crystal	symmetry	method	total magnetic moment per atom [μB per atom]
Zr4Ni2N	Fd-3m	r²SCAN	0.00